Relaxed structures from a DFT study of the reaction N2H4 → NHNH2* + H* (dissociative adsorption) on bare InAs(110)

They can include metastable forms and reference structures, such as a clean host or a free molecule. Learned potentials proposed many of the starting structures, and made any amorphous part.

A slab (As30H4In30N2), relaxed in r2SCAN+rVV10 with the first 24 atoms held:
66
Lattice="12.9027 0 0 0 12.1648 0 0 0 25" pbc="T T F"
As 2.15 1.718 6.001
As 6.451 1.719 6
As 10.752 1.718 6.001
As 2.151 7.801 6
As 6.451 7.801 6
As 10.752 7.801 6
In 0 0.429 6.724
In 4.301 0.43 6.723
In 8.601 0.43 6.723
In 0 6.512 6.723
In 4.301 6.512 6.723
In 8.602 6.512 6.723
In 2.15 3.001 8.326
In 6.451 3 8.326
In 10.753 3.001 8.326
In 2.151 9.083 8.326
In 6.451 9.083 8.326
In 10.752 9.083 8.326
As 0 4.536 8.421
As 4.301 4.535 8.42
As 8.602 4.535 8.42
As 0 10.617 8.421
As 4.301 10.618 8.421
As 8.602 10.618 8.421
In 4.3 0.022 10.544
As 6.454 7.611 10.55
In 8.602 0.005 10.563
In 12.901 0.005 10.563
As 2.145 1.562 10.572
As 6.455 1.562 10.572
As 10.752 1.562 10.572
In 4.3 6.064 10.57
In 8.605 6.066 10.57
In 12.898 6.067 10.57
As 2.147 7.611 10.55
As 10.751 7.624 10.562
As 4.3 10.62 12.636
As 0.016 4.538 12.727
As 4.3 4.529 12.727
As 8.583 4.537 12.727
As 0.001 10.621 12.704
As 8.599 10.622 12.704
In 2.16 2.974 12.84
In 6.439 2.975 12.84
In 10.751 3.021 12.812
In 2.16 9.095 12.752
In 6.441 9.095 12.752
In 10.751 9.096 12.782
In 0.001 0.431 14.41
In 8.597 0.432 14.41
In 4.301 6.529 14.391
In 8.609 6.534 14.401
In 12.893 6.534 14.401
In 4.299 0.236 14.546
As 2.167 1.672 15.14
As 6.431 1.674 15.14
As 10.751 1.715 15.125
As 2.155 7.831 15.098
As 6.446 7.832 15.099
As 10.751 7.833 15.127
H 3.496 10.236 16.243
H 5.103 10.257 16.272
N 4.29 10.876 16.304
N 4.259 11.451 17.648
H 3.447 12.067 17.649
H 5.053 12.088 17.68

A slab (As30H4In30N2), relaxed in r2SCAN+rVV10 with the first 24 atoms held:
66
Lattice="12.9027 0 0 0 12.1648 0 0 0 25" pbc="T T F"
As 2.15 1.718 6.001
As 6.451 1.719 6
As 10.752 1.718 6.001
As 2.151 7.801 6
As 6.451 7.801 6
As 10.752 7.801 6
In 0 0.429 6.724
In 4.301 0.43 6.723
In 8.601 0.43 6.723
In 0 6.512 6.723
In 4.301 6.512 6.723
In 8.602 6.512 6.723
In 2.15 3.001 8.326
In 6.451 3 8.326
In 10.753 3.001 8.326
In 2.151 9.083 8.326
In 6.451 9.083 8.326
In 10.752 9.083 8.326
As 0 4.536 8.421
As 4.301 4.535 8.42
As 8.602 4.535 8.42
As 0 10.617 8.421
As 4.301 10.618 8.421
As 8.602 10.618 8.421
In 4.305 0.017 10.549
In 8.604 0 10.566
In 12.9 0 10.566
As 2.146 1.553 10.564
As 6.458 1.556 10.566
As 10.753 1.557 10.57
In 4.304 6.067 10.567
In 8.603 6.07 10.569
In 12.899 6.072 10.568
As 2.151 7.615 10.553
As 6.453 7.619 10.556
As 10.751 7.627 10.564
As 0.017 4.537 12.72
As 4.307 4.511 12.709
As 8.585 4.534 12.719
As 0.007 10.619 12.711
As 4.305 10.648 12.666
As 8.596 10.621 12.711
In 2.16 2.972 12.822
In 6.448 2.96 12.838
In 10.752 3.02 12.807
In 2.174 9.102 12.753
In 6.433 9.099 12.765
In 10.751 9.098 12.785
In -0.001 0.44 14.404
In 8.593 0.433 14.415
In 4.312 6.494 14.386
In 8.608 6.525 14.397
In 12.887 6.529 14.396
In 4.297 0.262 14.601
As 2.153 1.705 15.139
As 10.749 1.72 15.123
As 2.166 7.805 15.089
As 6.444 7.814 15.102
As 10.75 7.828 15.126
As 6.44 1.689 15.153
H 3.69 9.943 15.739
N 4.104 10.744 16.228
H 5.025 10.449 16.542
H 2.642 11.782 17.088
N 3.333 11.099 17.391
H 2.825 10.277 17.705

A slab (As30H4In30N2), relaxed in r2SCAN+rVV10 with the first 24 atoms held:
66
Lattice="12.9027 0 0 0 12.1648 0 0 0 25" pbc="T T F"
As 2.15 1.718 6.001
As 6.451 1.719 6
As 10.752 1.718 6.001
As 2.151 7.801 6
As 6.451 7.801 6
As 10.752 7.801 6
In 0 0.429 6.724
In 4.301 0.43 6.723
In 8.601 0.43 6.723
In 0 6.512 6.723
In 4.301 6.512 6.723
In 8.602 6.512 6.723
In 2.15 3.001 8.326
In 6.451 3 8.326
In 10.753 3.001 8.326
In 2.151 9.083 8.326
In 6.451 9.083 8.326
In 10.752 9.083 8.326
As 0 4.536 8.421
As 4.301 4.535 8.42
As 8.602 4.535 8.42
As 0 10.617 8.421
As 4.301 10.618 8.421
As 8.602 10.618 8.421
In 4.303 0.016 10.549
In 8.602 -0.001 10.566
As 2.145 1.553 10.566
As 6.457 1.556 10.566
As 10.751 1.555 10.569
In 4.304 6.069 10.566
In 8.605 6.071 10.568
In 12.898 6.072 10.568
As 2.149 7.614 10.551
As 6.454 7.619 10.556
As 10.752 7.629 10.565
In 12.899 12.163 10.567
As 0.015 4.534 12.717
As 4.307 4.513 12.707
As 8.585 4.536 12.719
As 0.006 10.624 12.716
As 4.301 10.641 12.662
As 8.595 10.62 12.712
In 2.161 2.974 12.823
In 6.45 2.961 12.836
In 10.75 3.018 12.804
In 2.167 9.098 12.752
In 6.431 9.097 12.765
In 10.752 9.1 12.787
In 0.005 0.445 14.413
In 8.594 0.435 14.415
In 4.302 6.493 14.385
In 8.602 6.527 14.398
In 12.88 6.524 14.393
In 4.303 0.26 14.588
As 2.162 1.704 15.14
As 6.44 1.69 15.149
As 10.749 1.722 15.123
As 2.156 7.801 15.087
As 6.435 7.813 15.102
As 10.746 7.826 15.127
H 3.533 10.02 15.84
N 4.123 10.764 16.231
H 5.041 10.351 16.39
H 2.924 11.948 17.284
N 3.628 11.245 17.492
H 3.163 10.483 17.977

A slab (As30H4In30N2), relaxed in r2SCAN+rVV10 with the first 24 atoms held:
66
Lattice="12.9027 0 0 0 12.1648 0 0 0 25" pbc="T T F"
As 2.15 1.718 6.001
As 6.451 1.719 6
As 10.752 1.718 6.001
As 2.15 7.801 6
As 6.451 7.801 6
As 10.752 7.801 6
In 0 0.429 6.724
In 4.301 0.43 6.723
In 8.601 0.43 6.723
In 0 6.512 6.722
In 4.301 6.512 6.723
In 8.602 6.512 6.723
In 2.15 3.001 8.326
In 6.451 3 8.326
In 10.753 3.001 8.326
In 2.151 9.083 8.326
In 6.451 9.083 8.326
In 10.752 9.083 8.326
As 0 4.536 8.421
As 4.301 4.535 8.42
As 8.602 4.535 8.42
As 0 10.617 8.421
As 4.301 10.618 8.421
As 8.602 10.618 8.421
In 4.298 0.018 10.549
In -0.001 0.002 10.565
In 8.604 0.002 10.565
As 2.144 1.558 10.567
As 6.455 1.556 10.568
As 10.753 1.558 10.57
In 4.299 6.066 10.568
In 8.606 6.069 10.568
In 12.901 6.07 10.569
As 2.149 7.617 10.555
As 6.453 7.613 10.551
As 10.753 7.626 10.564
As 0.018 4.535 12.72
As 4.296 4.517 12.714
As 8.586 4.534 12.72
As 0.005 10.622 12.71
As 4.299 10.64 12.659
As 8.598 10.62 12.708
In 2.156 2.963 12.838
In 6.44 2.974 12.83
In 10.755 3.019 12.808
In 2.167 9.099 12.761
In 6.433 9.1 12.75
In 10.754 9.097 12.784
In 0.011 0.435 14.414
In 8.604 0.436 14.407
In 4.295 6.505 14.386
In 8.622 6.527 14.394
In 12.898 6.527 14.397
In 4.3 0.256 14.586
As 6.446 1.692 15.14
As 10.756 1.718 15.123
As 2.159 7.819 15.101
As 6.445 7.807 15.088
As 10.757 7.828 15.126
As 2.165 1.689 15.151
H 5.073 10.022 15.852
N 4.476 10.765 16.235
H 3.559 10.349 16.388
H 5.664 11.959 17.288
N 4.96 11.257 17.496
H 5.423 10.5 17.991

A slab (As30H4In30N2), relaxed in r2SCAN+rVV10 with the first 24 atoms held:
66
Lattice="12.9027 0 0 0 12.1648 0 0 0 25" pbc="T T F"
As 2.15 1.718 6.001
As 6.451 1.719 6
As 10.752 1.718 6.001
As 2.151 7.801 6
As 6.451 7.801 6
As 10.752 7.801 6
In 0 0.429 6.724
In 4.301 0.43 6.723
In 8.601 0.43 6.723
In 0 6.512 6.723
In 4.301 6.512 6.723
In 8.602 6.512 6.723
In 2.15 3.001 8.326
In 6.451 3 8.326
In 10.753 3.001 8.326
In 2.151 9.083 8.326
In 6.451 9.083 8.326
In 10.752 9.083 8.326
As 0 4.536 8.421
As 4.301 4.535 8.42
As 8.602 4.535 8.42
As 0 10.617 8.421
As 4.301 10.618 8.421
As 8.602 10.618 8.421
As 6.446 1.524 10.53
In 8.614 0.001 10.557
As 2.148 1.545 10.559
As 10.758 1.553 10.572
In 0.003 6.059 10.574
In 4.293 6.08 10.567
In 8.602 6.081 10.568
As 2.14 7.625 10.555
As 6.449 7.631 10.569
As 10.763 7.618 10.554
In 4.283 12.148 10.58
In 0.002 12.156 10.575
In 6.434 3.052 12.681
As 0.038 4.513 12.717
As 4.274 4.544 12.728
As 8.605 4.544 12.728
As 0.014 10.63 12.731
As 8.604 10.573 12.669
As 4.289 10.686 12.74
In 2.178 2.921 12.834
In 10.767 3.018 12.8
In 2.189 9.101 12.768
In 6.386 9.102 12.796
In 10.779 9.074 12.777
In 8.787 0.335 14.379
In 0.003 6.511 14.387
In 4.293 6.537 14.417
In 8.595 6.549 14.401
In 0.015 0.434 14.451
As 6.386 1.34 14.716
In 4.01 12.132 14.965
As 2.138 7.824 15.105
As 6.443 7.826 15.13
As 10.761 7.811 15.113
As 2.106 1.76 15.191
As 10.774 1.751 15.159
H 6.598 2.298 15.867
H 4.785 10.245 16.696
N 4.189 11.064 16.76
H 2.327 10.204 16.884
N 3.017 10.673 17.47
H 2.593 11.503 17.866

A slab (As30H4In30N2), relaxed in r2SCAN+rVV10 with the first 24 atoms held:
66
Lattice="12.9027 0 0 0 12.1648 0 0 0 25" pbc="T T F"
As 2.15 1.718 6.001
As 6.451 1.719 6
As 10.752 1.718 6.001
As 2.151 7.801 6
As 6.451 7.801 6
As 10.752 7.801 6
In 0 0.429 6.724
In 4.301 0.43 6.723
In 8.601 0.43 6.723
In 0 6.512 6.723
In 4.301 6.512 6.723
In 8.602 6.512 6.723
In 2.15 3.001 8.326
In 6.451 3 8.326
In 10.753 3.001 8.326
In 2.151 9.083 8.326
In 6.451 9.083 8.326
In 10.752 9.083 8.326
As 0 4.536 8.421
As 4.301 4.535 8.42
As 8.602 4.535 8.42
As 0 10.617 8.421
As 4.301 10.618 8.421
As 8.602 10.618 8.421
As 6.447 1.51 10.523
As 2.154 1.533 10.552
As 10.765 1.539 10.562
In 4.293 6.089 10.559
In 8.596 6.089 10.561
In 12.895 6.077 10.561
As 2.138 7.632 10.558
As 6.444 7.642 10.573
As 10.753 7.632 10.557
In 0.009 12.145 10.579
In 4.288 12.13 10.603
In 8.617 12.157 10.56
In 6.432 3.032 12.674
As 0.022 4.528 12.691
As 4.28 4.532 12.699
As 8.606 4.52 12.693
As 0.022 10.636 12.75
As 8.607 10.576 12.682
In 2.159 2.951 12.795
In 10.767 3.012 12.779
In 2.191 9.093 12.783
In 6.403 9.092 12.819
In 10.787 9.079 12.791
As 4.293 10.677 12.791
In 8.755 0.354 14.38
In 12.899 0.472 14.439
In 0.022 6.503 14.387
In 4.311 6.503 14.4
In 8.638 6.503 14.375
As 6.347 1.337 14.716
In 3.916 0.008 14.968
As 10.748 1.77 15.149
As 2.166 7.799 15.111
As 6.484 7.758 15.114
As 10.776 7.792 15.115
As 2.061 1.847 15.165
H 6.571 2.314 15.85
H 4.28 9.262 16.5
N 4.136 11.269 16.834
H 5.68 10.014 16.889
N 4.687 9.989 17.09
H 3.303 11.364 17.403

A slab (As30H4In30N2), relaxed in r2SCAN+rVV10 with the first 24 atoms held:
66
Lattice="12.9027 0 0 0 12.1648 0 0 0 25" pbc="T T F"
As 2.15 1.718 6.001
As 6.451 1.719 6
As 10.752 1.718 6.001
As 2.15 7.801 6
As 6.451 7.801 6
As 10.752 7.801 6
In 0 0.429 6.724
In 4.301 0.43 6.723
In 8.601 0.43 6.723
In 0 6.512 6.722
In 4.301 6.512 6.723
In 8.602 6.512 6.723
In 2.15 3.001 8.326
In 6.451 3 8.326
In 10.753 3.001 8.326
In 2.151 9.083 8.326
In 6.451 9.083 8.326
In 10.752 9.083 8.326
As 0 4.536 8.421
As 4.301 4.535 8.42
As 8.602 4.535 8.42
As 0 10.617 8.421
As 4.301 10.618 8.421
As 8.602 10.618 8.421
As 2.149 1.523 10.525
As 6.456 1.516 10.539
In 4.328 6.107 10.543
In 12.863 6.096 10.541
As 2.14 7.606 10.54
As 10.757 1.544 10.578
In 8.602 6.043 10.603
As 6.475 7.65 10.579
As 10.73 7.646 10.572
In 4.297 12.146 10.579
In 12.897 12.144 10.589
In 8.621 12.153 10.568
As 12.866 4.52 12.642
In 2.14 3.026 12.69
In 6.413 2.981 12.736
As 4.302 4.546 12.665
In 2.16 9.084 12.74
As 8.621 10.589 12.704
As 4.277 10.665 12.738
As 8.606 4.471 12.765
In 6.417 9.112 12.819
In 10.818 9.111 12.803
As 0.048 10.682 12.77
In 10.775 2.92 12.865
In 4.315 6.499 14.376
In 8.598 6.517 14.392
In 12.877 6.457 14.356
In 8.779 0.316 14.472
In 0.198 0.333 14.716
In 3.703 0.096 14.784
As 6.299 1.228 14.786
As 2.096 2.09 15.084
As 2.128 7.737 15.054
As 6.445 7.798 15.133
As 10.765 7.787 15.113
As 10.834 1.664 15.23
H 6.465 2.235 15.908
H 1.001 10.068 15.954
N 1.302 11.006 16.236
H 3.052 10.061 16.259
N 2.756 11.036 16.278
H 0.966 11.147 17.186
